DFT results

| formula | symmetry | system | method | result |
|---|---|---|---|---|
| F3 Mg1 Tl1 | Pm-3m | under 4 GPa pressure | DFT (PBEsol) | lowest ω<sub>opt</sub>(Γ) (< 0 if imaginary) 106.8 cm-1; mean clamped-ion dielectric constant 3.356; n<sub>∞</sub> (orientational average) 1.832; signed birefringence (n<sub>ε</sub> − n<sub>ω</sub>) 0.000 |
| Ca<sub>2</sub>SnO<sub>4</sub> (calcium orthostannate) | Pbam | under 9 GPa pressure | DFT (r2SCAN) | lowest ω<sub>opt</sub>(Γ) (< 0 if imaginary) 112.5 cm-1; mean clamped-ion dielectric constant 3.660; n<sub>∞</sub> (orientational average) 1.913 |
| C1 N3 Zr4 | Amm2 | - | SevenNet-l3i5 (machine-learned potential) | lowest ω<sub>opt</sub>(Γ) (< 0 if imaginary) 69.63 cm-1 |
| Ba2 Cu3 S5 | Cmmm | - | DFT (r2SCAN) | lowest ω<sub>opt</sub>(Γ) (< 0 if imaginary) 33.05 cm-1 |
| ordered BaTe<sub>0.25</sub>Se<sub>0.75</sub> | R-3m | - | DFT (r2SCAN) | lowest ω<sub>opt</sub>(Γ) (< 0 if imaginary) 46.29 cm-1; mean clamped-ion dielectric constant 4.930; n<sub>∞</sub> (orientational average) 2.220; signed birefringence (n<sub>ε</sub> − n<sub>ω</sub>) -0.005 |
| Al1 Mg2 Zn3 | R-3m | (0001) in-plane biaxial strain of -0.8% | hybrid DFT (HSE06) | lowest ω<sub>opt</sub>(Γ) (< 0 if imaginary) 73.68 cm-1 |
| Bi1 Cu1 In1 | P6<sub>3</sub>mc | - | DFT (PBEsol) | lowest ω<sub>opt</sub>(Γ) (< 0 if imaginary) 39.90 cm-1 |
| Hf2ZrS3Te3 | P3m1 | - | rVV10 | lowest ω<sub>opt</sub>(Γ) (< 0 if imaginary) 17.51 cm-1 |